Computed values

Within DFT (r2SCAN), K₂Ca₂IrO₆ [C2/m] is found to have a binding energy per atom relative to free atoms (SOC included) of 4.66 eV/atom.
Within DFT (r2SCAN), Rh₃Pt₂B₂ [C2/m] is found to have a binding energy per atom relative to free atoms (SOC included) of 5.70 eV/atom.
Within r2SCAN+rVV10, HfP2S8 [C2/m] is found to have a binding energy per atom relative to free atoms (SOC included) of 4.01 eV/atom.
Within DFT (r2SCAN), La₂HfO₅ [Cmcm] is found to have a binding energy per atom relative to free atoms (SOC included) of 7.18 eV/atom.
Rb₄OsO₄ [C2/m] was studied in DFT (r2SCAN), where its binding energy per atom relative to free atoms (SOC included) equals 3.87 eV/atom.
Within DFT (r2SCAN), CuIrS₂ [R3̄m] is found to have a binding energy per atom relative to free atoms (SOC included) of 4.42 eV/atom.
Li2HfCl6 [P-31c] was studied in r2SCAN+rVV10, where its binding energy per atom relative to free atoms (SOC included) equals 4.10 eV/atom.
Li₃OsCl₈ [C222] was studied in DFT (r2SCAN), where its binding energy per atom relative to free atoms (SOC included) equals 3.19 eV/atom.
Hf₂ON₂ [P1] was studied in DFT (r2SCAN), where its binding energy per atom relative to free atoms (SOC included) equals 7.36 eV/atom.
Within DFT (r2SCAN), HfTiFe₂Ir₂Al₂ [P4̄m2] is found to have a binding energy per atom relative to free atoms (SOC included) of 5.72 eV/atom.
lutetium tantalate (LuTaO₄) [I4₁/a] was studied in DFT (r2SCAN), where its binding energy per atom relative to free atoms (SOC included) equals 7.35 eV/atom.
Within DFT (r2SCAN), AlTaO4 [I41/a] is found to have a binding energy per atom relative to free atoms (SOC included) of 6.89 eV/atom.
C7H3NO5W [P21/c] was studied in r2SCAN+rVV10, where its binding energy per atom relative to free atoms (SOC included) equals 5.65 eV/atom.
Within DFT (r2SCAN), TaNb₃S₆ [P6₃22] is found to have a binding energy per atom relative to free atoms (SOC included) of 5.69 eV/atom.
Within r2SCAN+rVV10, C₈H₁₈Cl₂N₆O₄Pt [P1̄] is found to have a binding energy per atom relative to free atoms (SOC included) of 4.36 eV/atom.
Y6PtO12 [R-3] was studied in DFT (r2SCAN), where its binding energy per atom relative to free atoms (SOC included) equals 6.52 eV/atom.
TiTa₁₄W [Cmmm] was studied in DFT (r2SCAN), where its binding energy per atom relative to free atoms (SOC included) equals 7.34 eV/atom.
Ca2NbWN5 [Cmc21] was studied in DFT (r2SCAN), where its binding energy per atom relative to free atoms (SOC included) equals 5.79 eV/atom.
Li₄HfTiO₆ [C2] was studied in DFT (r2SCAN), where its binding energy per atom relative to free atoms (SOC included) equals 5.75 eV/atom.
Within DFT (r2SCAN), lithium tungstate-IV is found to have a binding energy per atom relative to free atoms (SOC included) of 5.57 eV/atom.
RhRuTaO6 [P42nm] was studied in DFT (r2SCAN), where its binding energy per atom relative to free atoms (SOC included) equals 5.83 eV/atom.
Within DFT (r2SCAN), K2Pt(H2O2)(CN)4 [C2/c] is found to have a binding energy per atom relative to free atoms (SOC included) of 4.80 eV/atom.
magnesium tungstate (MgWO₄) [Pbcn] was studied in DFT (r2SCAN), where its binding energy per atom relative to free atoms (SOC included) equals 6.04 eV/atom.
Within r2SCAN+rVV10, RnF4 [P21/c] is found to have a binding energy per atom relative to free atoms (SOC included) of 1.90 eV/atom.
Within DFT (r2SCAN), ZnWO₃F₂ [Cmcm] is found to have a binding energy per atom relative to free atoms (SOC included) of 5.17 eV/atom.
Hf(BH₄)₄ [P4̄3m] was studied in r2SCAN+rVV10, where its binding energy per atom relative to free atoms (SOC included) equals 3.48 eV/atom.
Within DFT (r2SCAN), MgTaNiIr [F4̄3m] is found to have a binding energy per atom relative to free atoms (SOC included) of 5.49 eV/atom.
As measured, PtS2 (P-3m1) has a cohesive energy of 4.25 eV per atom (heats of formation). platinum disulfide (PtS₂) [P6₃mc] was studied in r2SCAN+rVV10, where its binding energy per atom relative to free atoms (SOC included) equals 4.34 eV/atom.
RbPt₃AlO₈ [Cm] was studied in DFT (r2SCAN), where its binding energy per atom relative to free atoms (SOC included) equals 4.62 eV/atom.
Within DFT (r2SCAN), Ca₃Ta₄O₁₂F₂ [R3̄m] is found to have a binding energy per atom relative to free atoms (SOC included) of 6.84 eV/atom.
Within DFT (r2SCAN), KLa₂PtO₅ [P4/mbm] is found to have a binding energy per atom relative to free atoms (SOC included) of 5.63 eV/atom.
CuCrHfS4 [Cm] was studied in DFT (r2SCAN), where its binding energy per atom relative to free atoms (SOC included) equals 4.79 eV/atom.